Simulation summary

DFT (r2SCAN) predicts that Ca₃NiPd in P2₁/m has a ΔH_f of -0.34 eV atom⁻¹.
r2SCAN+rVV10 gives a (110)-oriented Hf₂TcPd surface in Fm3̄m a surface energy σ of 2.30 J m⁻².
HSE06+TS (on r2SCAN+rVV10's structures) predicts that InSbS₃ in Pnma (scheme: MBD-FI, parts: chains) has a TS-corrected HSE06 chain–chain binding energy E_bind of 496 meV/Å.
RPBE gives a (100)-oriented NiCdBi surface in F4̄3m (non-spin-polarized) a work function Φ of 3.99 eV.
r2SCAN+rVV10 gives Y₃GeN₂ in P6₃/mmc a ΔH_f of -1.58 eV atom⁻¹.
DFT (r2SCAN) gives Hf₂CdN in P6₃/mmc a volume of 16.8 Å^3/atom.
r2SCAN+U predicts that NaVSi2O6 in C2/c has a ρ_calc of 3.51 g/cm³ and a ΔE vs. competing phases of -42 meV per atom.
DFT (PBEsol) predicts that Ti3Pd5 in P4/mmm has a ΔH_f of -0.63 eV atom⁻¹.
r2SCAN+rVV10 gives MgZrIn2 in I4/mmm a ΔH_f of -0.29 eV atom⁻¹.
DFT (r2SCAN) predicts that Hf3MoZn2 in Fd-3m has a ρ_calc of 11.55 g/cm³, a ΔE vs. competing phases of 226 meV per atom, a cohesive energy per atom of 4.61 eV atom⁻¹ and a N(E_F) of 0.75 per eV per atom.
DFT (r2SCAN) predicts that a (203̄)-oriented InGaSnO₅ surface in P2/m (remark: may be polar) has a surface energy σ of 1.07 J m⁻².
DFT (r2SCAN) predicts that La₂Rh₂Au in Cmmm has a volume of 23.2 Å^3/atom.
DFT (r2SCAN) gives AgMgGaTe₃ in I4̄2d a net spin moment of 0.00 μB per atom.
DFT (r2SCAN) gives Li₂SrPbO₄ in I4̄2m a ρ_calc of 5.88 g/cm³, a ΔE vs. competing phases of 27 meV per atom and a cohesive energy per atom of 4.34 eV atom⁻¹.
r2SCAN+DMFT at 600 K with J = 0.95 eV and a fixed double counting gives Mn₂VGe in Fm3̄m (j: 0.95, double counting: fixed, kelvin: 600) a DMFT magnetic-ion character of the band-edge states (lesser of the two edge values, 0 if there is no gap or a broad band defines it) of 0.00 %.
DFT (r2SCAN) gives Ti3AlB4 in Pmmm a net spin moment of 0.00 μB per atom.